* SnSi2Ge3 (C2221): r²SCAN Debye temperature ΘD from the average sound velocity 389.1 K
* Al₃N₂P (No. 36): MACE-MPA-0 (machine-learned potential) Debye temperature ΘD from the average sound velocity 656.4 K